Computed values

r²SCAN+rVV10 run on InAsSe3(010) [Cmc2_1], terminated by Se over Se and As finished: E_cleav = 18.3 meV/Å², mean of the two principal surface stresses (tension positive) = 0.1 N/m
DFT-HSE06 run on GaN, F_i-Mg_Ga complex (remark: Mg_Ga–F_i can rearrange into a lower defect) finished: trap level Et − Ev (0/-) = 1.27 eV, trap depth Ec − Et (0/-) = 1.92 eV, trap level Et − Ev (-/2-) = 1.38 eV, trap depth Ec − Et (-/2-) = 1.82 eV
DFT-r2SCAN run on RhY3(001) [Pnma], terminated by Rh over Y finished: work function φ = 3.26 eV
r²SCAN+rVV10 run on Y6CN2 [C2/m] finished: ΔHf = -1.01 eV atom⁻¹